{"compound": "Sr3CaZn2", "space_group": "P4/mmm", "method": "HSE12s", "calculated band gap E_g [eV]": 0.00}
{"compound": "ordered Mg0.75Cd0.25Se0.25Te0.75", "space_group": "Amm2", "method": "r2SCAN meta-GGA", "average electron effective mass [m_e]": 0.18}
{"compound": "CsClF6", "space_group": "R-3", "system": "(11-20) surface, 15.8 Å film", "method": "r2SCAN-L", "electron affinity χ [eV]": 4.66}
{"compound": "PbGeI4", "space_group": "C2/m", "system": "2D sheet, 3 layers", "method": "HSE06 hybrid DFT", "electron affinity χ [eV]": 3.68}
{"compound": "RbCrVCl6", "space_group": "P312", "system": "(11-20) surface, 9.3 Å film", "method": "DFT-LDA", "electron affinity χ [eV]": 4.87}
{"compound": "LaGa3Al", "space_group": "I4mm", "method": "DFT-LDA", "remark": "doubtful: it includes the strain energy of another functional's geometry", "enthalpy of formation [eV/atom]": -0.48}
{"compound": "ordered Sn0.5Ge0.5Se0.5Te0.5", "space_group": "Cc", "system": "(010) surface, 12.6 Å film", "method": "r2SCAN meta-GGA", "electron affinity χ [eV]": 4.12}
{"compound": "Ti5Cu3", "space_group": "P4/mmm", "method": "r2SCAN meta-GGA", "unit cell dimension a [Å]": 2.895, "unit-cell edge length c [Å]": 14.27}
{"compound": "MgCd2STe2", "space_group": "Cm", "method": "r2SCAN+D4", "calculated max. energy gap near E_F [eV]": 1.542, "calculated energy gap between occupied and unoccupied states [eV]": 1.542}
{"compound": "Nb2WS6", "space_group": "C2/m", "system": "2D sheet, 2 layers", "method": "r2SCAN-L", "work function [eV]": 5.59}
{"compound": "ordered Ba0.5Sr0.5Ga2O4", "space_group": "P-31m", "system": "neutral O vacancy (4-fold site), 42-atom cell", "method": "r2SCAN meta-GGA", "average outward displacement of the defect's nearest neighbors [Å]": -0.223, "greatest distance moved by any host atom [Å]": 0.260}
{"compound": "ZrTi2N3", "space_group": "P-3m1", "system": "neutral Zr vacancy, 48-atom cell", "method": "r2SCAN meta-GGA", "average outward displacement of the defect's nearest neighbors [Å]": 0.049, "greatest distance moved by any host atom [Å]": 0.096}
{"compound": "CsTiTe2", "space_group": "C2/c", "method": "DFT-LDA", "remark": "doubtful", "calculated max. energy gap near E_F [eV]": 0.295}
{"compound": "MgLa2PtO6", "space_group": "P21/c", "method": "DFT (PBEsol)", "directionally averaged hole effective mass (harmonic mean) [m_e]": 1.949, "polycrystalline shear modulus in the Voigt-Reuss-Hill approximation [GPa]": 65.42, "E_VRH [GPa]": 172.2, "Poisson's ratio (Voigt–Reuss–Hill average)": 0.316, "polycrystalline P-wave velocity [km s⁻¹]": 5.516}
{"compound": "Rb2P2MnS6", "space_group": "P2_1/c", "system": "(010) surface, 12.2 Å film", "method": "DFT-LDA", "electron affinity χ [eV]": 2.94}
{"compound": "Sc3Si5", "space_group": "P1", "system": "neutral Sc vacancy (10-fold site), 32-atom cell", "method": "r2SCAN meta-GGA", "density of states within about 0.4 eV of the Fermi energy [states/eV per atom]": 0.335}
{"compound": "Mn3Ga", "system": "(10-10)-oriented film, about 9 Å thick, with In for the outermost Ga", "method": "DFT (PBEsol)", "remark": "doubtful", "work function [eV]": 4.35}
{"compound": "Cs2HgBr", "space_group": "Cmcm", "method": "PET-MAD-S 1.6 (machine-learned potential)", "cell volume per atom [Å³/atom]": 50.8}
{"compound": "PtAu4Ag4", "space_group": "I4/mmm", "method": "DFT (PBEsol)", "remark": "without LO-TO splitting", "maximum zone-center phonon frequency (no LO-TO splitting) [cm⁻¹]": 164}
{"compound": "ScAl2Si", "space_group": "I-4m2", "system": "(100) surface, 9.7 Å film", "method": "optB88-vdW", "density of states within about 0.2 eV of the Fermi energy [states/eV per atom]": 0.484}
{"compound": "La2AuZn4Al3", "space_group": "P-4m2", "method": "r2SCAN meta-GGA", "unit cell dimension a [Å]": 4.316, "unit-cell edge length c [Å]": 10.77}
{"compound": "ScHfIrRh", "space_group": "F-43m", "system": "Ag replacing Rh, 1 in 8", "method": "SOGGA", "remark": "doubtful: it includes the strain energy of another functional's geometry", "substitution energy E_sub [eV]": 1.55}
{"compound": "MgCd2S2Se", "space_group": "Imm2", "system": "(100) surface, 8.3 Å film", "method": "HSE06 hybrid DFT", "calculated direct gap E_g,dir [eV]": 2.950}
{"compound": "Ti2Pt9Zn", "space_group": "P4/mmm", "system": "neutral Pt vacancy (site 2 of 4), 24-atom cell, from the pure elements", "method": "PET-MAD-S 1.6 (machine-learned potential)", "formation energy E_f [eV]": 1.92}